cubic CoMn2Mo (Fm-3m, no. 225), neutral V_Mo, 32-atom cell | PBEsol+DMFT | largest persistent d-electron local moment in the paramagnet 2.387 μ_B | instantaneous d-shell moment (maximum over sites) 2.933 μ_B
CsRb2CrF6 (Fm-3m) | PBEsol+SOC | magnetic moment 0.30 μB/atom
monoclinic AlBa2Te4 (P21/m, no. 11) | HSE06 hybrid DFT (remark: doubtful) | density of states within about 0.4 eV of the Fermi energy 0.016 states/eV per atom
tetragonal Al2AgZr2 (P4/mbm, no. 127), neutral Ag_Zr, 40-atom cell | r2SCAN meta-GGA | average outward breathing displacement of the defect's nearest neighbours -0.011 Å | greatest distance moved by any host atom 0.123 Å
tetragonal W4Ta3 (I4/mmm, no. 139), (101) surface, 9.5 Å film | HSE12 | density of states within about 0.2 eV of the Fermi energy 0.594 states/eV per atom
CsY2F7 (Cmmm), neutral F vacancy (site 1 of 3), 40-atom cell, from the pure elements | SevenNet-l3i5 (machine-learned potential) | E_f 4.68 eV
tetragonal NiCoSrP2 (I-4m2, no. 119), (100) surface, 5.7 Å film | HSEsol | calculated energy band gap 0.00 eV
PdTl2Br2Cl4 (I4/mmm), (100) surface, 10.4 Å film | r2SCAN meta-GGA | calculated energy band gap 0.98 eV